Computed values

crystal & space group & case & experimental value & method & result \\
\hline
MgCd2Zn2Te5 & I-4m2 & - & - & mBJ & mean electron effective mass 0.17 m_e \\
trigonal BaSi$_2$ & - & uniaxial strain ε = -2.4% along [11$\bar{2}$0] & unstrained BaSi2 (orthorhombic): band gap = 1.3 eV (polycrystal, resistivity vs temperature) & r2SCAN+SOC & computed band gap 0.00 eV \\
tetragonal NiCrBaAs$_2$ & I$\bar{4}$m2, tetragonal & +1.2% biaxial strain parallel to (100) & - & PET-OMat-S (machine-learned potential) & energy relative to the unstrained cell 2.149 meV/atom; mean in-plane stress, positive in tension 1.388 GPa \\
AgCl & P63mc & - & - & HSE06 & lowest optical phonon at the zone centre (negative if imaginary) 22.49 cm⁻¹ \\
Ca2PtSe & R-3m & - & - & PBEsol & mean electron effective mass 0.17 m_e \\
rhombohedral MgPb$_3$Se$_2$Te$_2$ & R3m, rhombohedral & +2% biaxial strain parallel to (10$\bar{1}$0) & - & r²SCAN & lowest optical phonon at the zone centre (negative if imaginary) 29.93 cm⁻¹ \\
orthorhombic Al$_3$Ru$_4$Nb & Pmmm, orthorhombic & - & - & PBEsol & lowest optical phonon at the zone centre (negative if imaginary) 105.4 cm⁻¹; electron-phonon coupling constant λ 0.278; electrons' mean free path at 300 K 9.247 nm \\
tetragonal GaBAs$_2$ & P$\bar{4}$m2, tetragonal & external pressure of 6 GPa & - & AM05 & computed smallest direct gap 0.509 eV \\